Simulation summary

Calculations on the reaction Hf(NMe2)4 → C8H23HfN4* + H* (by C-H scission; Hf(NMe2)4 = tetrakis(dimethylamido)hafnium) at a full inhibitor layer of CF3COOH (bound by CF3COOH → C2O2F3* + ½ H2; 6.3 per nm²) on clean Ru(0001) (1.57 nm² cell, gas at 10 Pa) with transition-state theory on r²SCAN+rVV10 (remark: not checked against measurements; a higher saddle may lie on the way; assumes that the H is carried off; other bonds change too; the adsorbed precursor is ionized, so this holds only at about one per cell; the inhibitors move aside, over an unknown barrier; with estimated vibrations) yield a log10(net TOF / s⁻¹) at 150 °C, without competing reactions of -27.5, a log10(net TOF / s⁻¹) at 250 °C, without competing reactions of -23.5 and a log10(net TOF / s⁻¹) at 350 °C, without competing reactions of -20.8.

With transition-state theory on r²SCAN+rVV10, we obtain for the reaction C5H13O2Si* + H2O → C5H14O3Si + H* at a full inhibitor layer of trimethoxy(propyl)silane (bound by Si(nPr)(OMe)3 + H* → SiC5H13O2* + CH4O; 2.5 per nm²) on amorphous HfO2 with 6.7 OH per nm² (1.19 nm² cell, gas at 10 Pa) (remark: this method missed its lab check on layers' densities and losses; a higher saddle may lie on the way; one patch of a glass that a learned potential made; the loss may only thin the layer; with estimated vibrations) a log10(net TOF / s⁻¹) at 150 °C, without competing reactions of -8.3, a log10(net TOF / s⁻¹) at 250 °C, without competing reactions of -6.6, a log10(net TOF / s⁻¹) at 350 °C, without competing reactions of -5.5 and a log10(net TOF / s⁻¹) at 450 °C, without competing reactions of -4.7.

With transition-state theory on rev-vdW-DF2//r²SCAN+rVV10, we obtain for the reaction [C5H7O2]* + Ru(PhEt)(Et-chd) → [C5H7O2]Ru(PhEt)* + Et-chd (Ru(PhEt)(Et-chd) = (1-ethyl-1,4-cyclohexadiene)(ethylbenzene)ruthenium) at a full inhibitor layer of acetylacetone (enol) (bound by Hacac + NH2* → C5H7O2* + NH3; 3.4 per nm²), less one molecule per cell, on amorphous Si₃N₄ with 4.3×10¹⁴ cm⁻² NH₂ and 4.3×10¹⁴ cm⁻² NH (1.16 nm² cell, gas at 10 Pa) (remark: not checked against measurements; its edge-sharing tetrahedra may be unusually reactive; no saddle was found; one patch of a glass that a learned potential made; the products lie above the transition state; the slab has a lower form; with estimated vibrations) a log10(net TOF / s⁻¹) at 150 °C, without competing reactions of -21.5, a log10(net TOF / s⁻¹) at 250 °C, without competing reactions of -16.5 and a log10(net TOF / s⁻¹) at 350 °C, without competing reactions of -13.1.

With transition-state theory on optB88-vdW//r²SCAN+rVV10, we obtain for the reaction Ru(tmm)(CO)3 → C7H5O3Ru* + H* (by C-H scission; Ru(tmm)(CO)3 = tricarbonyl(trimethylenemethane)ruthenium) at a full inhibitor layer of pyridine (bound by pyridine → C5H4N* + ½ H2; 4.7 per nm²) on clean W(110) (1.48 nm² cell, gas at 10 Pa) (remark: not checked against measurements; assumes that the H is carried off; from a constrained structure, not a true saddle; the inhibitors move aside, over an unknown barrier; the top may be a constrained point on the way into the layer; with estimated vibrations) a log10(net TOF / s⁻¹) at 150 °C, without competing reactions of -28.6, a log10(net TOF / s⁻¹) at 250 °C, without competing reactions of -23.8 and a log10(net TOF / s⁻¹) at 350 °C, without competing reactions of -20.5.

With transition-state theory on rev-vdW-DF2//r²SCAN+rVV10, we obtain for the reaction [C4H7O2]* + Mo(CO)6 → [C4H7O2]Mo(CO)5* + CO at a full inhibitor layer of butanoic acid (bound by nPrCOOH + OH* → C4H7O2* + H2O; 4.5 per nm²) on amorphous Al₂O₃ surface bearing 7.2 OH groups per nm² (1.11 nm² cell, gas at 10 Pa) (remark: not checked against measurements; one patch of a glass that a learned potential made; the slab has a lower form; with estimated vibrations) a log10(net TOF / s⁻¹) at 150 °C, without competing reactions of -16.1, a log10(net TOF / s⁻¹) at 250 °C, without competing reactions of -13.1 and a log10(net TOF / s⁻¹) at 350 °C, without competing reactions of -11.0.

With transition-state theory on optB88-vdW//r²SCAN+rVV10, we obtain for the reaction O-[C4H12NSi]* + Hf(NO3)4 → O-Hf(NO3)3* + [C4H12NSi]NO3 at a full inhibitor layer of bis(dimethylamino)dimethylsilane (bound by SiMe2(NMe2)2 + H* → SiC4H12N* + C2H7N; 2.1 per nm²), less one molecule per cell, on amorphous SiO₂ surface bearing 4.1 OH groups per nm² (1.45 nm² cell, gas at 10 Pa) (remark: not checked against measurements; one patch of a glass that a learned potential made; the reference layer relaxed to a lower form; the slab has a lower form; with estimated vibrations) a log10(net TOF / s⁻¹) at 150 °C, without competing reactions of -14.3, a log10(net TOF / s⁻¹) at 250 °C, without competing reactions of -12.1 and a log10(net TOF / s⁻¹) at 350 °C, without competing reactions of -10.5.

With transition-state theory on r²SCAN+rVV10, we obtain for the reaction C4H9S* + H2 → BuSH + H* at a full inhibitor layer of butanethiol (bound by BuSH + OH* → C4H9S* + H2O; 5.6 per nm²) on Cu₂O(100) slab with 5.6 bridge-bonded OH per nm² (native Cu oxide model) (1.43 nm² cell, gas at 10 Pa) (remark: this method missed its lab check on layers' densities and losses; a higher saddle may lie on the way) a log10(net TOF / s⁻¹) at 150 °C, without competing reactions of -16.7, a log10(net TOF / s⁻¹) at 250 °C, without competing reactions of -12.9, a log10(net TOF / s⁻¹) at 350 °C, without competing reactions of -10.3 and a log10(net TOF / s⁻¹) at 450 °C, without competing reactions of -8.4.

Calculations on the reaction Ru(tmm)(CO)3 → C7H5O3Ru* + H* (by C-H scission; Ru(tmm)(CO)3 = tricarbonyl(trimethylenemethane)ruthenium) at a full inhibitor layer of butanal (bound by butanal → C4H7O* + ½ H2; 5.9 per nm²) on bare Mo(110) (1.54 nm² cell, gas at 10 Pa) with transition-state theory on r²SCAN+rVV10 (remark: not checked against measurements; a higher saddle may lie on the way; an unconfirmed saddle; assumes that the H is carried off; the inhibitors move aside, over an unknown barrier; with estimated vibrations) yield a log10(net TOF / s⁻¹) at 150 °C, without competing reactions of -34.5, a log10(net TOF / s⁻¹) at 250 °C, without competing reactions of -28.5 and a log10(net TOF / s⁻¹) at 350 °C, without competing reactions of -24.4.

With transition-state theory on rev-vdW-DF2//r²SCAN+rVV10, we obtain for the reaction aniline → NHPh* + H* (by N-H scission) on bare Cu(110) (1.08 nm² cell, gas at 10 Pa) (remark: this method missed its lab check on sticking probabilities; assumes that the H is carried off) a log10(net TOF / s⁻¹) at 150 °C, without competing reactions of 0.8, a log10(net TOF / s⁻¹) at 250 °C, without competing reactions of 0.7, a log10(net TOF / s⁻¹) at 350 °C, without competing reactions of 0.6 and a log10(net TOF / s⁻¹) at 450 °C, without competing reactions of 0.4.

With transition-state theory on r²SCAN+rVV10, we obtain for the reaction Ru(tmm)(CO)3 → Ru(CO)3* + tmm* (Ru(tmm)(CO)3 = tricarbonyl(trimethylenemethane)ruthenium) on clean C54-TiSi₂(001) (1.57 nm² cell, gas at 10 Pa) (remark: this method missed its lab check on sticking probabilities; from a constrained structure, not a true saddle; the slab has a lower form; with estimated vibrations) a log10(net TOF / s⁻¹) at 150 °C, without competing reactions of 4.2, a log10(net TOF / s⁻¹) at 250 °C, without competing reactions of 4.2, a log10(net TOF / s⁻¹) at 350 °C, without competing reactions of 4.1 and a log10(net TOF / s⁻¹) at 450 °C, without competing reactions of 4.1.

With transition-state theory on rev-vdW-DF2//r²SCAN+rVV10, we obtain for the reaction MoO2Cl2 → MoO2Cl* + Cl* at a full inhibitor layer of ethanethiol (bound by EtSH → C2H5S* + ½ H2; 5.0 per nm²) on bare (100) face of TiN (1.78 nm² cell, gas at 10 Pa) (remark: not checked against measurements; from a constrained structure, not a true saddle; other bonds change too; the product can fall back, so it assumes a further step that takes 1 s; with estimated vibrations) a log10(net TOF / s⁻¹) at 250 °C, without competing reactions of -0.9, a log10(net TOF / s⁻¹) at 400 °C, without competing reactions of -3.9 and a log10(net TOF / s⁻¹) at 550 °C, without competing reactions of -5.7.

With transition-state theory on HSE06-D3(BJ)//r²SCAN+rVV10, we obtain for the reaction O-H* + Ti(NMe2)4 → O-Ti(NMe2)3* + HNMe2 (Ti(NMe2)4 = tetrakis(dimethylamido)titanium) at a full inhibitor layer of bis(dimethylamino)dimethylsilane (bound by SiMe2(NMe2)2 + H* → SiC4H12N* + C2H7N; 2.0 per nm²), less one molecule per cell, on amorphous TiO₂ surface bearing 4.1 OH groups per nm² (1.46 nm² cell, gas at 10 Pa) (remark: not checked against measurements; an unconfirmed saddle; one patch of a glass that a learned potential made; with estimated vibrations) a log10(net TOF / s⁻¹) at 150 °C, without competing reactions of 0.4, a log10(net TOF / s⁻¹) at 250 °C, without competing reactions of -1.1 and a log10(net TOF / s⁻¹) at 350 °C, without competing reactions of -2.1.

With transition-state theory on ωB97M-V//r²SCAN+rVV10, we obtain for the reaction O-H* + MoO2Cl2 → O-MoO2Cl* + HCl at a full inhibitor layer of acetic acid (bound by AcOH + OH* → C2H3O2* + H2O; 3.4 per nm²), less one molecule per cell, on amorphous WO₃ with 4.1 × 10¹⁴ OH/cm² (model of W native oxide) (1.46 nm² cell, gas at 10 Pa) (remark: not checked against measurements; a structure isn't fully relaxed; one patch of a glass that a learned potential made; with estimated vibrations) a log10(net TOF / s⁻¹) at 250 °C, without competing reactions of -1.0, a log10(net TOF / s⁻¹) at 400 °C, without competing reactions of -0.9 and a log10(net TOF / s⁻¹) at 550 °C, without competing reactions of -0.8.